Calculated properties

1. Si₂H₆ on the bare AlN(101̄0) surface, coverage 1.08 per nm², reacted: split into Si2H4 (on N) and 2 × H (on Al), 2 Si-H bonds opened: RPBE-D3//r2SCAN+rVV10 (remark: not checked against measurements; other products may be lower) E_ads for reactive adsorption from the gas phase (negative if exothermic) -4.00 eV
2. MeSH adsorbed on bare θ-TaN(0001), ending in Ta, coverage 1.12 per nm², reacted: split into CH3S (on Ta) and H (on Ta), 1 S-H bond opened: rev-vdW-DF2 (remark: the same calculation in r2SCAN+rVV10 missed its lab check; the surface is metastable, as it has a lower form; other products may be lower) E_ads for reactive adsorption from the gas phase (negative if exothermic) -4.32 eV
3. ZrCl₄ on pristine cubic (bixbyite) In₂O₃(111), coverage 0.56 per nm², reacted: split into ZrCl3 (on In and O) and Cl (on In), 1 Zr-Cl bond opened: RPBE-D3//r2SCAN+rVV10 (remark: not checked against measurements; other products may be lower) E_ads for reactive adsorption from the gas phase (negative if exothermic) -2.62 eV
4. HfCl4 adsorbed on bare WC(0001), ending in W, coverage 1.14 per nm², reacted: split into HfCl2 (on W) and 2 × Cl (on W), 2 Hf-Cl bonds opened: rev-vdW-DF2 (remark: the same calculation in r2SCAN+rVV10 missed its lab check; other products may be lower) E_ads for reactive adsorption from the gas phase (negative if exothermic) -2.82 eV
5. SiH₃ adsorbate on dimerized Si₀.₅Ge₀.₅(100), 2×1 reconstruction, every dimer atom carrying exactly one H, coverage 0.82 per nm², reacted: SiH4 (with H from the surface, unbound): r2SCAN+rVV10 (remark: not checked against measurements; one random arrangement of the alloy; other products may be lower) E_ads for reactive adsorption from the gas phase (negative if exothermic) -1.03 eV
6. hydroxylated rutile SnO₂(110) with 4.7 terminal OH and 4.7 bridging OH per nm², with B₂H₆ adsorbed, coverage 0.78 per nm², reacted: split into 2 × BH2 (on O) and H2 (unbound), 4 B-H bonds opened and 1 H-H bond formed: rev-vdW-DF2//r2SCAN+rVV10 (remark: not checked against measurements; electrons probably enter the slab's conduction band, so it's sensitive to the cell and method; depends on the slab's thickness; other products may be lower) E_ads for reactive adsorption from the gas phase (negative if exothermic) -1.03 eV
7. MeOH adsorbed on bare Ti(0001), coverage 0.84 per nm², reacted: split into CH3O (on Ti) and H (on Ti), 1 O-H bond opened: vdW-DF2 (remark: the same calculation in r2SCAN+rVV10 missed its lab check; other products may be lower) E_ads for reactive adsorption from the gas phase (negative if exothermic) -3.75 eV
8. BH₃ over Ir(111) partly covered by a (2×2) O adlayer of one-quarter monolayer in fcc threefold hollows, coverage 0.98 per nm², reacted: split into B (on Ir and O), 2 × H (on Ir) and OH (with O from the surface, unbound), 3 B-H bonds opened: vdW-DF2 (remark: not checked against measurements; counts from the monomer, though the vapour can be largely dimers; other products may be lower) E_ads for reactive adsorption from the gas phase (negative if exothermic) -2.97 eV
9. SiCl₄ on bare (112̄0)-oriented 4H-SiC, coverage 0.93 per nm², reacted: split into SiCl3 (on C and Si) and Cl (on Si), 1 Si-Cl bond opened: HSE06-D3//r2SCAN+rVV10 (remark: the same calculation in r2SCAN+rVV10 missed its lab check; other products may be lower) E_ads for reactive adsorption from the gas phase (negative if exothermic) -3.63 eV
10. MeNH2 adsorbed on hydroxylated anatase TiO2(001), with 4.7 terminal OH per nm², coverage 0.78 per nm², reacted: CH6N (with H from the surface, unbound): HSE06-D3//r2SCAN+rVV10 (remark: not checked against measurements; the real surface's reconstruction is left out; other products may be lower) E_ads for reactive adsorption from the gas phase (negative if exothermic) -1.15 eV
11. SiHCl₃ adsorbed on the bare (111) facet of Cu, coverage 1.14 per nm², reacted: split into SiHCl2 (on Cu) and Cl (on Cu), 1 Si-Cl bond opened: r2SCAN+rVV10 (remark: this method missed its lab check; other products may be lower) E_ads for reactive adsorption from the gas phase (negative if exothermic) -1.31 eV
12. SiH2(NMe2)2 adsorbed on bare Rh(111), coverage 1.01 per nm², reacted: split into SiC4H12N2 (on Rh) and 2 × H (on Rh), 2 Si-H bonds opened: rev-vdW-DF2 (remark: the same calculation in r2SCAN+rVV10 missed its lab check; other products may be lower) E_ads for reactive adsorption from the gas phase (negative if exothermic) -3.90 eV
13. acetylacetone (enol) adsorbed on bare TiN(111), ending in Ti, coverage 1.08 per nm², reacted: split into C5H7O2 (on Ti) and H (on Ti), 1 O-H bond opened: vdW-DF2 (remark: the same calculation in r2SCAN+rVV10 missed its lab check; other products may be lower) E_ads for reactive adsorption from the gas phase (negative if exothermic) -6.33 eV
14. HCl adsorbed on hydroxylated hexagonal La₂O₃(0001) with 10.0 OH per nm², coverage 0.83 per nm², reacted: split into Cl (on La) and H (on O), 1 Cl-H bond opened: HSE06-D3//r2SCAN+rVV10 (remark: not checked against measurements; one of several forms of this termination; the surface is metastable, as it has a lower form; other products may be lower) E_ads for reactive adsorption from the gas phase (negative if exothermic) -2.27 eV
15. AlMe2Cl adsorbed on GaN(0001), with three Cl for every four top Ga atoms, coverage 0.95 per nm², reacted: split into AlCH3Cl2 (with Cl from the surface, unbound) and CH3 (on Ga), 1 Al-C bond opened: r2SCAN+rVV10 (remark: not checked against measurements; the slab has an unscreened polarization field; counts from the monomer, though the vapour can be largely dimers; other products may be lower) E_ads for reactive adsorption from the gas phase (negative if exothermic) -0.90 eV
16. F2 adsorbed on bare Cu2O(111), coverage 0.81 per nm², reacted: split into 2 × F (on Cu), 1 F-F bond opened: RPBE-D3//r2SCAN+rVV10 (remark: not checked against measurements; the gap nearly closes, so it's sensitive to the cell and method; distant slab atoms move, so it may depend on the cell's size; the surface is metastable, as it has a lower form) E_ads for reactive adsorption from the gas phase (negative if exothermic) -5.45 eV
17. adsorbed TiCl₄ on a bare monoclinic HfO₂ (001) surface, coverage 0.95 per nm², reacted: split into TiCl3 (on Hf and O) and Cl (on Hf), 1 Ti-Cl bond opened: RPBE-D3//r2SCAN+rVV10 (remark: not checked against measurements; the surface is metastable, as it has a lower form; other products may be lower) E_ads for reactive adsorption from the gas phase (negative if exothermic) -2.82 eV
18. MoO2Cl2 adsorbed on hydroxylated wurtzite ZnO(10-10), with 3.0 terminal OH, 3.0 bridging OH and 3.0 H2O per nm², coverage 0.75 per nm², reacted: split into MoO3HCl (with OH from the surface, unbound) and Cl (on Zn), 1 Mo-Cl bond opened: ωB97M-V//r2SCAN+rVV10 (remark: not checked against measurements; other products may be lower) E_ads for reactive adsorption from the gas phase (negative if exothermic) -1.51 eV
19. SiH₂Cl₂ on Si(100)-(2×1) where every dimer carries one NH₂ on one atom and one H on the other, the NH₂ always on the same side of the row, coverage 0.85 per nm², reacted: split into SiNH4Cl (with NH2 from the surface, unbound) and Cl (on Si), 1 Si-Cl bond opened: RPBE-D3//r2SCAN+rVV10 (remark: not checked against measurements; other products may be lower) E_ads for reactive adsorption from the gas phase (negative if exothermic) -0.74 eV
20. EtSH adsorbed on bare RuO2(110), coverage 0.85 per nm², reacted: split into C2H5S (on Ru) and H (on O), 1 S-H bond opened: rev-vdW-DF2 (remark: the same calculation in r2SCAN+rVV10 missed its lab check; other products may be lower) E_ads for reactive adsorption from the gas phase (negative if exothermic) -2.35 eV
21. HCOOH adsorbed on amorphous SiO₂ with 2.1 OSiMe3 and 2.1 OH per nm², coverage 0.69 per nm², reacted: C2H5O2 (with CH3 from the surface, on Si): ωB97M-V//r2SCAN+rVV10 (remark: not checked against measurements; one small patch, and a learned potential made the glass; the surface is metastable, as it has a lower form; other products may be lower) E_ads for reactive adsorption from the gas phase (negative if exothermic) -1.34 eV
22. trisilylamine adsorbed on bare α-Al2O3(0001), coverage 0.73 per nm², reacted: split into Si3NH8 (on Al and O) and H (on Al), 1 Si-H bond opened: RPBE-D3//r2SCAN+rVV10 (remark: not checked against measurements; other products may be lower) E_ads for reactive adsorption from the gas phase (negative if exothermic) -2.33 eV
23. clean p(2×2) Ge(100) with tilted (buckled) surface dimers and adsorbed SiH₃Cl, coverage 0.78 per nm², reacted: split into SiH3 (on Ge) and Cl (on Ge), 1 Si-Cl bond opened: RPBE-D3//r2SCAN+rVV10 (remark: the same calculation in r2SCAN+rVV10 missed its lab check; other products may be lower) E_ads for reactive adsorption from the gas phase (negative if exothermic) -1.16 eV
24. SiMe3F adsorbed on hydroxylated monoclinic ZrO2(-111), with 4.5 bridging OH per nm², coverage 0.75 per nm², reacted: split into SiC3H9 (on O) and F (on Zr), 1 Si-F bond opened: rev-vdW-DF2//r2SCAN+rVV10 (remark: not checked against measurements; other products may be lower) E_ads for reactive adsorption from the gas phase (negative if exothermic) -1.15 eV